{"formula": "trigonal AlGaCu2O4", "sg": "P-3m1", "xc": "DFT-PBEsol", "softest optical mode frequency at q = 0 (negative if unstable) [cm-1]": 60.93}
{"formula": "RbLuSe2", "sg": "R-3m", "case": "-1.5% uniaxial strain along [0001]", "xc": "DFT-PBEsol", "softest optical mode frequency at q = 0 (negative if unstable) [cm-1]": 59.91}
{"formula": "orthorhombic CoNiRu", "sg": "Imm2", "xc": "PET-OMat-S (machine-learned potential)", "softest optical mode frequency at q = 0 (negative if unstable) [cm-1]": 173.7}
{"formula": "orthorhombic TiSiO4", "sg": "Cmmm", "xc": "rigid-ion Morse (force field)", "softest optical mode frequency at q = 0 (negative if unstable) [cm-1]": 38.38}
{"formula": "cubic ScAg2Mg", "sg": "Fm-3m", "xc": "PET-OMat-S (machine-learned potential)", "softest optical mode frequency at q = 0 (negative if unstable) [cm-1]": 80.20}
{"formula": "trigonal AlGaAsSb", "sg": "P3m1", "case": "(0001) in-plane biaxial strain of +1%", "xc": "DFT-PBEsol", "softest optical mode frequency at q = 0 (negative if unstable) [cm-1]": 48.09}
{"formula": "trigonal Ru2CoSi6", "sg": "P-3m1", "xc": "SevenNet-l3i5 (machine-learned potential)", "softest optical mode frequency at q = 0 (negative if unstable) [cm-1]": 101.4}
{"formula": "SnSeTe", "case": "sheet, +2.4% biaxial strain in its plane", "xc": "MACE-MPA-0 (machine-learned potential)", "softest optical mode frequency at q = 0 (negative if unstable) [cm-1]": 94.26}
{"formula": "rhombohedral AlBN2", "sg": "R3m", "case": "+1% biaxial strain in (0001), no Poisson relaxation", "xc": "DFT-PBE", "softest optical mode frequency at q = 0 (negative if unstable) [cm-1]": 303.9}
{"formula": "orthorhombic InAl2N3", "sg": "Cmc21", "case": "(001) in-plane biaxial strain of +1.5%", "xc": "MACE-MPA-0 (machine-learned potential)", "softest optical mode frequency at q = 0 (negative if unstable) [cm-1]": 120.4}
{"formula": "monoclinic SnSi2O6", "sg": "C2/c", "case": "(100) in-plane biaxial strain of +0.5%", "xc": "DFT-PBEsol", "softest optical mode frequency at q = 0 (negative if unstable) [cm-1]": 120.6, "orientationally averaged electronic relative permittivity ε_r,∞": 3.100, "long-wavelength index of refraction (isotropic average)": 1.761}
{"formula": "alpha-CoSO4", "case": "at 3 GPa", "xc": "DFT-PBE", "softest optical mode frequency at q = 0 (negative if unstable) [cm-1]": 108.5}